First-principles data

formula	space group	system	measured	functional	remark	result
Cu	Fm-3m	+1% uniaxial deformation along [110]	unstrained Cu (Fm-3m): plasma energy = 8.7 eV (Drude fit with constant interband permittivity)	r2SCAN+D3(BJ)	-	electronic DOS in a window of about ±0.2 eV centered on the Fermi energy 0.282 states/eV per atom; mean magnitude of the group velocity on the Fermi surface 11.46 10⁵ m/s; directionally averaged bare plasma frequency 9.333 eV; direction-averaged resistivity scaling figure of merit (ρ0λ) 6.499 10⁻¹⁶ Ω m²; ΔE vs. the undeformed cell 0.579 meV per atom; σ (uniaxial, tension positive) 1.561 GPa
NbNiSn	P63/mmc	-	-	PBEsol+SOC	-	electronic DOS in a window of about ±0.2 eV centered on the Fermi energy 0.838 states/eV per atom
S2Se4Sn2V	P3m1	-	-	rVV10	-	electronic DOS in a window of about ±0.2 eV centered on the Fermi energy 0.499 states/eV per atom; near-EF spin polarization 72.99 %; maximum site-projected spin moment 1.393 μB
Mo2SeTe3	Pm	+3% uniaxial strain along [100]	-	r2SCAN+D3(BJ)	-	electronic DOS in a window of about ±0.2 eV centered on the Fermi energy 0.313 states/eV per atom; ΔE vs. the undeformed cell 7.726 meV per atom; σ (uniaxial, tension positive) 3.255 GPa
CoSi2	I4/mcm	at 1.5 gigapascals	-	HSE06 hybrid DFT	-	electronic DOS in a window of about ±0.2 eV centered on the Fermi energy 0.237 states/eV per atom
Ga2Mg	P6/mmm	-	-	HSE03	-	electronic DOS in a window of about ±0.2 eV centered on the Fermi energy 0.268 states/eV per atom; mean magnitude of the group velocity on the Fermi surface 14.69 10⁵ m/s
PdTe5	P2/m	-	-	HSE06 hybrid DFT	-	electronic DOS in a window of about ±0.2 eV centered on the Fermi energy 0.294 states/eV per atom
HfNi2Si2	I4/mmm	-2% uniaxial deformation along [001]	-	HSE06 hybrid DFT	-	electronic DOS in a window of about ±0.2 eV centered on the Fermi energy 0.326 states/eV per atom; ΔE vs. the undeformed cell 2.599 meV per atom; σ (uniaxial, tension positive) -3.147 GPa
C3Hf2Mo	P-3m1	-	-	r2SCAN meta-GGA	-	electronic DOS in a window of about ±0.2 eV centered on the Fermi energy 0.213 states/eV per atom; directionally averaged bare plasma frequency 3.073 eV; intraband plasma energy for polarisation parallel to the basal plane 3.127 eV; unscreened plasma frequency along c 2.962 eV; direction-averaged resistivity scaling figure of merit (ρ0λ) 25.18 10⁻¹⁶ Ω m²; (ρλ)_ab 23.25 10⁻¹⁶ Ω m²
AuGa4InY	P4/mmm	-	-	DFT (PBEsol)	-	electronic DOS in a window of about ±0.2 eV centered on the Fermi energy 0.411 states/eV per atom; modulus of rigidity (Hill average) 27.33 GPa; VRH-averaged elastic modulus E 73.50 GPa; elastic constant C11 113.6 GPa; elastic constant C12 56.99 GPa; elastic constant C13 60.11 GPa
Cu2Ge4HfTi	P4mm	same cell size and shape as TiTaCu2Ge4	-	r2SCAN-L	-	electronic DOS in a window of about ±0.2 eV centered on the Fermi energy 0.434 states/eV per atom
GaMgScZn	Pmmm	-	-	DFT (PBEsol)	-	electronic DOS in a window of about ±0.2 eV centered on the Fermi energy 0.364 states/eV per atom; mean magnitude of the group velocity on the Fermi surface 6.677 10⁵ m/s; modulus of rigidity (Hill average) 44.60 GPa; VRH-averaged elastic modulus E 110.8 GPa; isotropic Poisson ratio (VRH) 0.243; polycrystalline longitudinal sound velocity 5.229 km s⁻¹
NiTa2	Fmmm	-	-	DFT-LDA	-	electronic DOS in a window of about ±0.2 eV centered on the Fermi energy 0.863 states/eV per atom; mean magnitude of the group velocity on the Fermi surface 4.101 10⁵ m/s
CaRhPtO6	P312	-	-	r2SCAN meta-GGA	-	electronic DOS in a window of about ±0.2 eV centered on the Fermi energy 0.206 states/eV per atom; near-EF spin polarization -87.67 %; maximum site-projected spin moment 0.980 μB
Ge2S3Te	Pm	on the lattice of Hf2S3Te	-	r2SCAN meta-GGA	-	electronic DOS in a window of about ±0.2 eV centered on the Fermi energy 0.207 states/eV per atom
MnGe4	Im-3m	-	-	r2SCAN meta-GGA	-	electronic DOS in a window of about ±0.2 eV centered on the Fermi energy 0.445 states/eV per atom; near-EF spin polarization 22.37 %; maximum site-projected spin moment 3.244 μB
As2La2O2PdZn	P-4m2	under biaxial strain of +1.6% in the (110) plane	-	r2SCAN meta-GGA	-	electronic DOS in a window of about ±0.2 eV centered on the Fermi energy 0.451 states/eV per atom; ΔE vs. the undeformed cell 3.783 meV per atom; avg. in-plane stress (+ = tension) 1.968 GPa
Ti3Ir2NiZn3	P-62m	on the lattice of Ti3Ir2NiAl3	-	HSE06 hybrid DFT	doubtful: the average over energy may be far from the value at the Fermi level itself, and can even change the other way	electronic DOS in a window of about ±0.2 eV centered on the Fermi energy 0.587 states/eV per atom
C4GeSi3Sn2	R3m	-	-	DFT-LDA	-	electronic DOS in a window of about ±0.2 eV centered on the Fermi energy 0.116 states/eV per atom
InMgPt2	P4/mmm	-	-	MS2	-	electronic DOS in a window of about ±0.2 eV centered on the Fermi energy 0.251 states/eV per atom
Pd2SrZr	P4/mmm	under biaxial strain of -1.5% in the (001) plane	-	r2SCAN meta-GGA	-	electronic DOS in a window of about ±0.2 eV centered on the Fermi energy 0.634 states/eV per atom; mean magnitude of the group velocity on the Fermi surface 4.277 10⁵ m/s; ΔE vs. the undeformed cell 4.558 meV per atom; avg. in-plane stress (+ = tension) -2.148 GPa
CuRuZr4	Cmmm	under biaxial strain of +0.5% in the (100) plane	-	HSE06 hybrid DFT	-	electronic DOS in a window of about ±0.2 eV centered on the Fermi energy 0.509 states/eV per atom; ΔE vs. the undeformed cell 0.612 meV per atom; avg. in-plane stress (+ = tension) 1.049 GPa
MnP-type PtSi	-	-	-	r2SCAN+SOC	-	electronic DOS in a window of about ±0.2 eV centered on the Fermi energy 0.231 states/eV per atom
Ni4AgIn	Cmmm	-	-	rev-vdW-DF2	-	electronic DOS in a window of about ±0.2 eV centered on the Fermi energy 1.283 states/eV per atom
MgCo	P4/mmm	-	-	r2SCAN meta-GGA	-	electronic DOS in a window of about ±0.2 eV centered on the Fermi energy 0.358 states/eV per atom; mean magnitude of the group velocity on the Fermi surface 5.439 10⁵ m/s; near-EF spin polarization -2.80 %; maximum site-projected spin moment 1.464 μB
B2V	R-3m	+0.8% uniaxial deformation along [0001]	-	vdW-DF3-opt1	-	electronic DOS in a window of about ±0.2 eV centered on the Fermi energy 0.202 states/eV per atom
AsSc2Se	Pmmn	-	-	HSE06 hybrid DFT	-	electronic DOS in a window of about ±0.2 eV centered on the Fermi energy 0.247 states/eV per atom
CrAl	Cmcm	-	-	DFT-LDA	-	electronic DOS in a window of about ±0.2 eV centered on the Fermi energy 1.199 states/eV per atom; mean magnitude of the group velocity on the Fermi surface 1.863 10⁵ m/s; maximum site-projected spin moment 0.001 μB; near-EF spin polarization 11.63 %
Au3Ca2Pt	R-3m	same cell size and shape as Ca2PtNi3	-	DFT (PBEsol)	-	electronic DOS in a window of about ±0.2 eV centered on the Fermi energy 0.434 states/eV per atom; directionally averaged bare plasma frequency 4.596 eV; intraband plasma energy for polarisation parallel to the basal plane 4.805 eV; unscreened plasma frequency along c 4.147 eV; direction-averaged resistivity scaling figure of merit (ρ0λ) 12.70 10⁻¹⁶ Ω m²; (ρλ)_ab 11.72 10⁻¹⁶ Ω m²
BIn2Ir2	Immm	at 3 gigapascals	-	TASK	-	electronic DOS in a window of about ±0.2 eV centered on the Fermi energy 0.274 states/eV per atom
Zr6WPt	I4/mmm	-2.4% uniaxial strain along [110]	-	GAM	-	electronic DOS in a window of about ±0.2 eV centered on the Fermi energy 1.266 states/eV per atom; ΔE vs. the undeformed cell 5.266 meV per atom; σ (uniaxial, tension positive) -3.248 GPa
LaSiZn	P4/nmm	same cell size and shape as LaZnAl	-	revTPSS	-	electronic DOS in a window of about ±0.2 eV centered on the Fermi energy 0.872 states/eV per atom